First-principles data

Ta₅Au [Cmmm] by PBEsol => mean atomic volume 17 A^3/atom
Bi₂SSe₂ [C2/m], Ge-for-Bi substitution, substituted fraction x = 1/14 by LDA (remark: doubtful: the moment doesn't fit the electron count, so bands are partly filled on this k-mesh) => net spin magnetic moment per cell 0.831 μB, largest atomic spin magnetic moment 0.117 μB
Ba₃Sr₃ZrO₈ [C2/m] by r²SCAN (remark: doubtful: two programs disagree under PBEsol) => ΔH_mix relative to Sr₆ZrO₈ (Fm3̄m) and Ba₆ZrO₈ (Fm3̄m) 28.61 meV/atom
Mg2SnGeN4 [Pmn21], Pb substituting for Sn, 1 in 4 by HSE06 => energy of substitution 2.0 eV
ordered CdS₀.₄Se₀.₆ [Imm2], (100) surface plane, film thickness 6.3 Å by PBEsol => computed energy band gap 1.6 eV
Pb3SnS4 [P-1], neutral S vacancy (next to 4 Pb and 2 Sn), 32-atom cell by HSE06 => computed maximum bandgap in the neighbourhood of the Fermi energy 0.501 eV, computed energy of the lowest unoccupied state relative to the highest occupied state 0.501 eV
BeZnS₂ [Pmc2₁], (010) surface plane, film thickness 18.8 Å by LDA => computed min. direct gap 2.910 eV
MgPb₃SnS₅ [Cm], neutral Mg interstitial, 30-atom cell, μi = μi(pure element) by HSE06 => formation enthalpy 0.1 eV
W2C3 [Imm2] by RPA@r2SCAN => heat of formation 0.8 eV atom⁻¹
Ag₂In₂GeO₆ [C2/m], (110) surface plane, film thickness 9.4 Å by r²SCAN => electron affinity (EA) 4.0 eV
V3Mo8 [C2/m], Ti substituting for V (site 2 of 2), 1 in 9 by r²SCAN => cell parameter a 9.840 Å, unit-cell edge length b 3.111 Å, c-axis lattice parameter 11.18 Å, average bond length at the dopant site (8 nearest neighbors) 2.715 Å, change in average atomic volume 0.488 %
monoclinic FeNbO₄ [P2/c], neutral missing Fe atom, 24-atom cell, μi = μi(pure element) by r²SCAN => formation enthalpy 7.2 eV
LiCu₃MnSe₄ [P4̄3m], neutral missing Cu atom, 36-site supercell by WC => DOS within ~0.4 eV of EF 0.531 states/eV per atom, spin polarization around the Fermi energy 64.30 %, net spin magnetic moment per cell 11.02 μB, largest atomic spin magnetic moment 3.219 μB
VSe₂, I-for-Se substitution in a sheet, x_I = 7.14% by HLE16 => net spin magnetic moment per cell 8 μB, largest atomic spin magnetic moment 2.318 μB
Sc₄Ru₃Si [P4/mmm], (110) surface plane, film thickness 6.9 Å by PBEsol => vacuum work function 4.3 eV
Ag2CuIn4 [C2/m] by r²SCAN => DOS within ~0.2 eV of EF 0.360 states/eV per atom
MgHg₂S₃ [Cmc2₁], (100) surface plane, film thickness 6.1 Å by SevenNet-0 (machine-learned potential) => specific surface energy 0.1 J/m²
Ag₂Cu₂In [R3̄m], (112̄0) surface plane, film thickness 10.1 Å by r²SCAN => avg. NN distance rNN 2.579 Å, film thickness (nucleus to nucleus) 10.39 Å, smallest interatomic separation 2.360 Å
Co₄PdAl₅ [P4/mmm], (110) surface plane, film thickness 4.0 Å by PBEsol (remark: doubtful) => DOS within ~0.2 eV of EF 1.276 states/eV per atom
Ti₅V₃C₂N₂ [Cm], Si-for-C substitution (next to 3 Ti and 3 V), substituted fraction x = 1/4 by r2SCAN+D3(BJ) => energy of substitution 3.2 eV
Y₃RuI₃ [P2₁/m], La-for-Y substitution (12-fold site), substituted fraction x = 1/12 by PBEsol => computed energy of the lowest unoccupied state relative to the highest occupied state 0.000 eV
PbSO [P2₁3] by SevenNet-0 (machine-learned potential) => mean atomic volume 19 A^3/atom
CsRbPdH₄ [I4̄m2] by PBEsol => effective mass of electrons 0.73 m0
Ti3Zn2Ga [P4/mmm], (110) surface, 5.9 Å film by LDA => DOS within ~0.2 eV of EF 1.274 states/eV per atom
Y₅ScN₆ [C2/m] by r²SCAN => hole effective mass (harmonic mean over directions) 0.384 m0
MnZnFe₄O₈ [F4̄3m] by MS0 => spin polarization around the Fermi energy 36.56 %, largest atomic spin magnetic moment 4.508 μB
beta-tridymite SiO₂ [P6₃/mmc] by vdW-DF-C09 (remark: doubtful: it includes the strain energy of another functional's geometry) => heat of formation -2.6 eV atom⁻¹ [expt.: SiO2 (cristobalite): formation enthalpy -909.5 kJ/mol, or -3.142 eV/atom (298 K)]
ordered Cd₀.₇₅Hg₀.₂₅S₀.₅Te₀.₅ [P3m1] by Stillinger-Weber (force field) => Voigt–Reuss–Hill shear modulus 23.59 GPa, Hill-averaged Young's modulus 60.88 GPa, second-order elastic constant C11 76.18 GPa, second-order elastic constant C12 31.46 GPa, second-order elastic constant C13 32.32 GPa, second-order elastic constant C33 92.91 GPa
RuWO₅ [Pmma] by N12 => computed energy band gap 0.0 eV
ScV₃B₈ [P6/mmm], neutral missing B atom (site 1 of 2), 48-site supercell by PBEsol => DOS within ~0.4 eV of EF 0.304 states/eV per atom
In4S3Se3 [C2], (100) surface, 9.8 Å film by HSE06 => electron affinity (EA) 4.8 eV
ordered Mg₀.₆Hg₀.₄Se [I4̄m2], (100) surface plane, film thickness 4.3 Å by PBEsol => electron affinity (EA) 4.0 eV